Calculated properties

When CrMo2CN2 (P-6m2, #187) is calculated with r2SCAN, the lattice constant a is 2.837 Å and the lattice constant c is 8.181 Å.